1. Ca₂Y₃Pt₄ (P2₁/c): r2SCAN nearest-neighbour Pt–Pt distance 2.81 Å, Y–Pt nearest-neighbor distance 2.82 Å, Ca–Pt nearest-neighbor distance 3.04 Å